Calculated properties

## rhombohedral Ti3Pd2C2 (R-3m), (0001)-oriented surface, slab: large
DFT (r2SCAN) results
adsorption energy of F by r2SCAN: 0.15 eV

## orthorhombic Ti3C (Immm)
DFT (r2SCAN) results
adsorption energy of F by r2SCAN: -3.00 eV

## hexagonal MoN (P63/mmc), (10-10)-oriented surface
DFT (r2SCAN) results
adsorption energy of F by r2SCAN: -1.78 eV

## orthorhombic HfIn (Cmcm), (010)-oriented surface, slab: large
DFT (r2SCAN) results
adsorption energy of F by r2SCAN: -1.22 eV

## rhombohedral YZrN2 (R-3m), (10-14)-oriented surface
DFT (r2SCAN) results
adsorption energy of F by r2SCAN: -2.44 eV

## rhombohedral FeTiN2 (R3m), (01-12)-oriented surface, slab: large
DFT (r2SCAN) results
adsorption energy of F by r2SCAN: -1.18 eV

## trigonal Pd2Ti4N3 (P-3m1), (0001)-oriented surface, slab: large
DFT (r2SCAN) results
adsorption energy of F by r2SCAN: -0.05 eV

## trigonal ZrTe2 (P-3m1), (02-21)-oriented surface, slab: large
DFT (r2SCAN) results
adsorption energy of F by r2SCAN: -1.70 eV

## orthorhombic HfZn (Cmcm), slab: large
DFT (r2SCAN) results
remark: −2.72 eV and −1.72 eV on other faces
adsorption energy of F by r2SCAN: -2.56 eV

## orthorhombic NbSi (Cmcm), (010)-oriented surface, slab: large
DFT (r2SCAN) results
adsorption energy of F by r2SCAN: -1.21 eV

## HfTi2Si6 (Cmcm), slab: large
DFT (r2SCAN) results
remark: −1.56 eV on another face
adsorption energy of F by r2SCAN: -2.05 eV

## Heusler Ru2TiAl (Fm-3m), (110) surface, slab: large
DFT (r2SCAN) results
adsorption energy of F by r2SCAN: -1.38 eV